With HSE06, we obtain for Sn on Si's site next to Zn on Si's site in diamond cubic Si in Fd-3m (in its lowest form at each charge) (remark: the spin is unsure) a defect relaxation volume for q = 0 of 13.0 Å^3, a slope of the defect formation energy versus biaxial strain in the (001) plane (tensile positive) for charge state 0 of -100 meV/%, a dE_f/dε for uniaxial stress ∥ [110] (ε > 0 in tension, q = 0, min. over orientations) of -104 meV/% and a strain derivative of the defect formation energy for uniaxial stress along [110] (tensile strain positive), charge state 0, maximum over defect orientations of 10 meV/%. Calculations on the band of the torsion of OH bonded to Si (one mode per cell) at the reacting site before the step Hf-O-H* + ZrCl4 → Hf-O-ZrCl3* + HCl (earlier: HfCl4 binds at O-H and loses Cl as HCl, then H2O replaces the grafted group's Cl with OH, releasing HCl (three times)) on α-cristobalite SiO2(101) with 4.9 single silanols per nm² (1.6 nm² cell) with r2SCAN+rVV10 (remark: not checked against measurements) yield a surface-normal component of the infrared intensity per cell of 16 km/mol. With LDA + Kubo-Greenwood on PBEsol geometries, we obtain for titanium atoms randomly occupying aluminum lattice sites in tetragonal Al3Ti in I4/mmm (D022, 12.0 in every 100 lattice sites or 16% of the Al sublattice, aligned starting moments, atoms fixed, averaged over directions, majority and minority channels combined in parallel) (remark: spin mixing could raise it; from only two cells; relaxed without spin) a ρ0 of 176 μΩ cm and a specific residual resistivity of the defects ρ0/c of 15 μΩ cm per % of sites. With PBEsol on HSE06 geometries, we obtain for a nearest-neighbor C_Al–Zr_Al pair in alpha-Al2O3 (charge -1, spin 1/2, about C1 symmetry, nucleus: Zr with 7 O at 1.91 to 2.82 Å and 1 C at 2.24 Å, part of the defect, 2.24 Å from the atom with the most spin) (remark: this charge is never the stable one) a quadrupolar coupling constant of ⁹¹Zr of -64.2 MHz and a Voronoi atomic spin population ρ of 0.098 electrons. Calculations on *CH3N(CH3)CH2CH2NCH3 → *CH3N(CH3)CH2CH2NCH2 + *H on NiAl(100) (Al-terminated) with r2SCAN+rVV10//rev-vdW-DF2 (remark: not checked against measurements) yield a ΔE_rxn (species adsorbed separately) of -0.48 eV. With HSE06 ΔSCF on r2SCAN geometries, we obtain for the O atom (of those within 4 Å) whose 1s level changes most at an O vacancy holding one H (charge -1; with two electrons trapped on metals) in amorphous indium gallium zinc oxide with an atomic ratio of In:Ga:Zn = 2:1:3 (remark: not checked against measurements; a learned potential made the glass; most sites may ionize in a larger cell; some sites aren't minima in HSE06; some sites include a lasting rearrangement of the glass; most sites are probably less stable than at charge +1) a dispersion (1 s.d.) of oxygen 1s core-level shifts among 25 sites of 0.44 eV. Calculations on 5 MoI4(g) + 3 SiCl4(g) + 6 H2(g) → Mo5Si3(s) + 10 I2(g) + 12 HCl(g) with r2SCAN+rVV10//rev-vdW-DF2 (remark: this method missed its lab check, putting depositions too far uphill) yield a ΔEel for the reaction of 13.86 eV, a ΔG_rxn (200 °C, each gas at 1 bar) of 9.03 eV, a ΔG_rxn (300 °C, each gas at 1 bar) of 8.06 eV and a ΔG_rxn (400 °C, each gas at 1 bar) of 7.11 eV. With r2SCAN+rVV10, we obtain for a Ta atom (bonded to 5 F, and to O of the surface) of intact adsorbed TaF5 on Ir(111), with a quarter layer of O in fcc hollows (2×2) (coverage 0.98 per nm²) (remark: a bond of the surface opens) a shortest Ta–F bond of 1.85 angstrom, a longest Ta–F bond of 2.09 angstrom, an interatomic distance of the Ta-O bond (adsorbate to substrate) of 1.88 angstrom and a vertical distance above the highest heavy atom of the adsorbate-free surface of 2.1 angstrom. Calculations on one C atom replacing O in the vicinity of the bixbyite-type In2O3(001)/amorphous Al2O3 interface (d_int = 0.4 Å (in a-Al2O3, from interface #1)) with HISS (remark: one site in one model; a metastable level in HSE06; includes a wider rearrangement of the stack; the same calculation in HSE06 missed its lab check) yield a charge-transition level (+5/+4) above the valence band edge of bixbyite In2O3 of 1.63 eV, a charge-transition level (+3/+2) above the valence band edge of bixbyite In2O3 of 3.48 eV, a charge-transition level (+2/+1) above the valence band edge of bixbyite In2O3 of 3.38 eV and a charge-transition level (0/-1) above the valence band edge of bixbyite In2O3 of 3.01 eV. With HSE06, we obtain for interstitial Cu in InAlP2 in P-4m2 (with the pure elements as reservoirs) (remark: a lower state may be missing; not checked against measurements) a defect formation enthalpy with the Fermi energy at midgap of 0.93 eV, a lowest-formation-energy charge state at midgap of 1 e and a ΔEf(q = +1) with the Fermi energy at the VBM of -0.20 eV. Calculations on aqueous-phase scission of the silicon–oxygen bond in Si(OSiH3)F2-OSiH3 (a molecular model for SiO2) by the F⁻ ion (2 additional explicit waters, etchant concentration 1 mol/L, associative mechanism, alternative to the lowest-energy path located) with ωB97M-V/C-PCM//B3LYP-D4 (remark: this method missed its lab check; rough, as a constrained structure stands in for a saddle) yield an activation free energy at 25 °C (largest rise from the reactants or any earlier minimum) of 63.4 kJ mol⁻¹. Calculations on a surface Ta atom (bonded to 10 Ta, and to 2 O of the adsorbate; 0.1 Å above the adsorbate-free surface's top heavy atom) beside intact adsorbed HCOOH on bare Ta(110) (coverage 0.81 per nm²) with r2SCAN ΔSCF on r2SCAN+rVV10 geometries yield a Ta 4f7/2 core-level binding energy relative to EF (calibrated against one experimental peak) of 22.38 eV, a ΔBE(Ta 4f7/2) vs. the substrate peak of 0.81 eV, an initial-state part of BE(Ta 4f7/2) − BE(substrate Ta 4f7/2) of 0.94 eV and a final-state (screening) contribution to the Ta 4f7/2 binding energy shift from the substrate line of -0.13 eV. With PBEsol on r2SCAN geometries, we obtain for interstitial Ge in a-SiOₓ with stoichiometry parameter x = 1.5 (charge state q = +2, electron chemical potential at midgap, average over the cells' most stable sites) (remark: not checked against measurements; the glass is a bond-switching model) a solution energy with respect to elemental bulk Ge of 4.87 eV and an E_sol vs. isolated Ge atom of 0.72 eV. With r2SCAN+rVV10, we obtain for an Os adatom on Pt(111) (remark: this method missed its lab check on barriers) a hopping diffusion barrier E_hop along the lowest-barrier direction of 0.359 eV. With RPBE on rescaled r2SCAN geometries, we obtain for a self-supporting film (orientation (001), thickness 1.42 nm) of tetragonal Os2Al3 in I4/mmm (10 atomic planes, both surfaces ending in Al 1.26 Å above the adjacent Os plane as cut) (remark: not checked against measurements) a formation energy per atom relative to the parent bulk crystal at 0 K of 0.169 eV atom⁻¹ and a (E − E_bulk)/A at 0 K (A the nominal surface area) of 1.37 J/m². Calculations on a vanadium-on-Al substitution in cubic OsAl in Pm-3m with r²SCAN (remark: not checked against measurements) yield a dissolution energy of V with elemental bulk V and Al as reference states of -0.54 eV. Calculations on HCHO adsorbed on the MeCp-precovered Rh(111) surface (1.9 MeCp/nm²) (lateral cell area: 1.57 nm²) with RPBE//rev-vdW-DF2 (remark: the same calculation in rev-vdW-DF2 missed its lab check on clean surfaces) yield a chemisorption or physisorption energy (negative if bound) of -0.31 eV. With PBEsol, we obtain for the band of the rock of CH3 bonded to N (mixed with the N-C stretch of CH2 bonded to C and N; the higher in wavenumber of 2 such; 2 modes per cell) at the reacting site after the step Ge-H* + Hf(NEtMe)4 → Ge-Hf(NEtMe)3* + HNEtMe on Ge(100)-(2×1), with one H on each dimer atom (1.3 nm² cell) (remark: not checked against measurements; the product may have lower forms; rough, from few k-points) a total in-plane IR intensity per cell (both components added) of 180 km/mol. Calculations on a nearest-neighbor Mg_C–Sn_C pair in diamond (C) (charge +1, spin 1/2, about Cs symmetry, nucleus: C with 4 C at 1.52 to 1.55 Å, 2.37 Å from the atom with the most spin, mean of 4 alike) with r2SCAN on HSE06 geometries (remark: in a test radical the isotropic part was over 25% off the all-electron value) yield a ¹³C Fermi contact term a of 8.31 MHz and a ¹³C anisotropic hyperfine parameter b (A∥ = a + 2b) of 2.55 MHz. Calculations on the TS3 structure on the Ta–O cleavage pathway of TaO(OH)2-OTaO(OH)2 (a molecular model of Ta2O5) reacting with H3PO4 in water (2 further explicit waters, etchant at 1 mol/L, a path on which the metal first binds the new group; at this point: Ta-O breaks) with ωB97M-V/SMD//B3LYP-D4 yield a WBI of the Ta–O bond to the leaving group of 0.05, a central Ta atomic charge (IAO) of 1.94 e and an intrinsic atomic orbital (IAO) charge of the departing oxygen of -0.74 e. Calculations on an extra Si atom in amorphous Ta2N (relaxed from the largest voids, mean over sites) with r²SCAN (remark: this method missed its lab check; a learned potential made the glass; the glass settled further at some sites; an estimate, as the glass settled further at some sites; single hops understate the barrier to diffusion) yield a solution energy at the transition state of the lowest-barrier hop (bulk Si reference) of 1.81 eV. With TASK on r2SCAN+rVV10 geometries, we obtain for a wurtzite Al0.67Sc0.33N(0001) thin-film capacitor with its top and bottom Mo(110) electrodes shorted together (8 cation planes thick, ordered alloy with zigzag chains of the rarer cation, bcc Mo strained to fit the film, single domain, with Ti in place of the metal of the electrode's first plane at its top interface, at the top electrode) (remark: the same calculation in r2SCAN+rVV10 missed its lab check; an interface reacted; includes any change in the interface's bonding) a change in the interfacial barrier EC − EF on ferroelectric switching (P away from minus toward the electrode) of -0.45 eV. With PBEsol ΔSCF on HSE06 geometries, we obtain for an O atom (bonded to 1 Ga at 1.84 Å, 1 Zn at 1.96 Å and 1 In at 2.05 Å; 1.5 Å from the defect's centre; 5.9 Å into the amorphous In3GaZn2O8 from the interface) at an O vacancy (charge 0; 6.8 Å into the amorphous In3GaZn2O8 from the interface) in a stack of all-amorphous Al2O3-on-In3GaZn2O8 stack (remark: atoms' shifts narrowly missed their lab check; one small model of the interface; includes a wider rearrangement of the stack; atoms move off their sites) an O 1s core-level shift with respect to the mean binding energy in the interior of a-In3GaZn2O8 without the defect of 0.00 eV, an initial-state (IS) core-level shift ΔEIS of O 1s, with the mean binding energy inside the defect-free amorphous In3GaZn2O8 taken as zero of -0.07 eV and a screening contribution to the O 1s binding-energy shift with respect to the average inside the a-In3GaZn2O8 without the defect of 0.07 eV. With DD-PBE0 on HSE06 geometries, we obtain for a nearest-neighbor Ga_Al–H_i pair in 2H-AlN (charge 0, spin 1/2, about Cs symmetry, nucleus: Al with 4 N at 1.88 to 1.90 Å, 3.97 Å from the atom with the most spin, mean of 2 alike) (remark: this charge is never the stable one) a ²⁷Al nuclear quadrupole coupling constant (NQCC) of 1.77 MHz and a Voronoi atomic spin population ρ of 0.011 electrons.